Calculated properties

tetragonal AlCuP4Si2 in I-4 / DFT-HSE06 / cell volume per atom: 18.5 Å3/atom
ScZrPd6 in P4/mmm / DFT-r2SCAN / cell volume per atom: 15.8 Å3/atom
rhombohedral CaFe3NiP12 in R-3 / DFT-r2SCAN / cell volume per atom: 13.8 Å3/atom
Mg2TaN2 in P63/mmc / r2SCAN+rVV10 / cell volume per atom: 12.4 Å3/atom
NbMnB4 in Immm / DFT-r2SCAN / cell volume per atom: 8.9 Å3/atom
Na3AgTe2 in Ibam / r2SCAN+rVV10 / cell volume per atom: 29.2 Å3/atom
tetragonal N3YZr2 in I4/mmm / DFT-r2SCAN / cell volume per atom: 12.8 Å3/atom
tetragonal AgCuHgSiTe4 in I-4 / r2SCAN+rVV10 / cell volume per atom: 29.2 Å3/atom
orthorhombic O13Pt4Y4 in Imm2 / DFT-r2SCAN / cell volume per atom: 12.4 Å3/atom
rhombohedral SbScSe3 in R3m / r2SCAN+rVV10 / cell volume per atom: 25.5 Å3/atom
tetragonal Ag6Ge2PdRhRu4SiZn3 in P4mm / DFT-r2SCAN / cell volume per atom: 14.7 Å3/atom
orthorhombic As4Ba2CeTh in Imma / r2SCAN+rVV10 / cell volume per atom: 31.2 Å3/atom
monoclinic Be2Ge5N8 in P21/m / DFT-r2SCAN / cell volume per atom: 10.5 Å3/atom
cubic Cd3K6S16V4 in I-43d / DFT-r2SCAN / cell volume per atom: 26.8 Å3/atom
Sr4Ga11Ge12 in Pm-3n / DFT-r2SCAN / cell volume per atom: 22.9 Å3/atom
huntite-type B4Ga3O12Y / r2SCAN+rVV10 / cell volume per atom: 9.5 Å3/atom
ZrCuZn2 in Fm-3m / DFT-r2SCAN / cell volume per atom: 15.2 Å3/atom
KTlSc4Te8 in R3m / DFT-PBEsol / cell volume per atom: 33.5 Å3/atom
monoclinic As4Gd2SrTh in P2/c / DFT-r2SCAN / cell volume per atom: 27.5 Å3/atom
hexagonal PdSc2Si3 in P63/mmc / DFT-r2SCAN / cell volume per atom: 16.9 Å3/atom
tetragonal AlBeCoFe in P4mm / DFT-r2SCAN / cell volume per atom: 10.6 Å3/atom
triclinic AgAuGaInSeTe3 in P1 / DFT-r2SCAN / cell volume per atom: 30.8 Å3/atom
tetragonal AlAuSiTe4 in I-4 / HSE06+D3 / cell volume per atom: 28.2 Å3/atom
trigonal Hg2Se6Ta3 in P3m1 / r2SCAN+rVV10 / cell volume per atom: 23.6 Å3/atom
La3WO7 in P21/m / r2SCAN+U / cell volume per atom: 14.9 Å3/atom
LaAlN2 in P3121 / DFT-r2SCAN / cell volume per atom: 14.6 Å3/atom
ZrTi3O8 in P2/c / HSEsol / cell volume per atom: 10.2 Å3/atom
VBO4 in P2/c / DFT-r2SCAN / cell volume per atom: 11.8 Å3/atom
monoclinic CuHfS3Tl in P21/m / DFT-r2SCAN / cell volume per atom: 22.4 Å3/atom
tetragonal O3SZr2 in P4/nmm / r2SCAN+rVV10 / cell volume per atom: 12.3 Å3/atom
RbErMgBr6 in P312 / r2SCAN+rVV10 / cell volume per atom: 37.5 Å3/atom
cubic Al2Co in Fm-3m / DFT-r2SCAN / cell volume per atom: 14.8 Å3/atom